According to HSE, In5Al2P7 [P1, triclinic] has a theoretical widest gap near the Fermi level of 2.058 eV and a theoretical gap between filled and empty levels of 2.058 eV. At the DD-RSH-CAM level, SnGeSi2O8 [P2, monoclinic] shows a theoretical widest gap near the Fermi level of 6.809 eV and a theoretical gap between filled and empty levels of 6.809 eV. At the HSE level, Zn on the Cd site (Zn_Cd) in FrCdCl3 [Pm-3m, cubic] (substituted fraction x = 1/8) shows a theoretical widest gap near the Fermi level of 3.069 eV and a theoretical gap between filled and empty levels of 3.069 eV. At the HISS level, a neutral Rb interstitial in Rb2SeCl6 [Fm-3m] (36-atom cell) (remark: doubtful) shows a theoretical widest gap near the Fermi level of 1.926 eV. At the PBE0 level, In substituting for V (4-fold site) in Sc2VO5 [I-4] (1 in 5) (remark: doubtful) shows a theoretical widest gap near the Fermi level of 2.217 eV. At the HSE level, HfGeO4 [C2/c, monoclinic] shows a theoretical widest gap near the Fermi level of 6.260 eV and a theoretical gap between filled and empty levels of 6.260 eV. At the r²SCAN0 level, Ag on the Ca site (Ag_Ca) in CaMgSc4O8 [R3m, rhombohedral] (substituted fraction x = 1/4) (remark: doubtful) shows a theoretical widest gap near the Fermi level of 2.925 eV. At the r²SCAN level, TiGeO4 [Cm, monoclinic] shows a theoretical widest gap near the Fermi level of 2.920 eV and a theoretical gap between filled and empty levels of 2.920 eV.